formula; space group; theory; result
WRhIr; P21/m; r2SCAN meta-GGA; "Ir quadrupolar coupling constant CQ (absolute value) 121 MHz; Ir NQR frequency ν_NQR (highest line) 66.7 MHz"
Sr₃IrAu; C2/m; r2SCAN meta-GGA; "Au quadrupolar coupling constant CQ (absolute value) 187 MHz; Au NQR frequency ν_NQR (highest line) 103 MHz"
CuAuSe4; P2/c; r2SCAN meta-GGA; "Au quadrupolar coupling constant CQ (absolute value) 294 MHz; Au NQR frequency ν_NQR (highest line) 151 MHz"
CrRh₆Ir; P4/mmm; r2SCAN meta-GGA; "Ir quadrupolar coupling constant CQ (absolute value) 85.4 MHz; Ir NQR frequency ν_NQR (highest line) 42.8 MHz"
SrIrAl4; Pmma; r2SCAN meta-GGA; "Ir quadrupolar coupling constant CQ (absolute value) 155 MHz; Ir NQR frequency ν_NQR (highest line) 84.0 MHz"
Ca₂Pd₅Au₄; Fmmm; r2SCAN meta-GGA; "Au quadrupolar coupling constant CQ (absolute value) 256 MHz; Au NQR frequency ν_NQR (highest line) 129 MHz"
MnNiPt6; P4/mmm; r2SCAN meta-GGA; "Ni quadrupolar coupling constant CQ (absolute value) 31.3 MHz; Ni NQR frequency ν_NQR (highest line) 15.6 MHz"
SrAu₄ZnIn; I-4m2; r2SCAN meta-GGA; "Au quadrupolar coupling constant CQ (absolute value) 158 MHz; Au NQR frequency ν_NQR (highest line) 79.2 MHz"
La₈RuPd₂; C2/m; r2SCAN meta-GGA; "Pd quadrupolar coupling constant CQ (absolute value) 141 MHz; Pd NQR frequency ν_NQR (highest line) 41.8 MHz"
Ca₂IrIn₈; P4/mmm; r2SCAN meta-GGA; "Ir quadrupolar coupling constant CQ (absolute value) 27.5 MHz; Ir NQR frequency ν_NQR (highest line) 13.7 MHz"
TiTaCuAu; P4mm; r2SCAN meta-GGA; "Cu quadrupolar coupling constant CQ (absolute value) 0.409 MHz; Cu NQR frequency ν_NQR (highest line) 0.205 MHz"
Y₂NiIrB₂N₂; P-4m2; r2SCAN meta-GGA; "B quadrupolar coupling constant CQ (absolute value) 1.07 MHz; B NQR frequency ν_NQR (highest line) 0.577 MHz"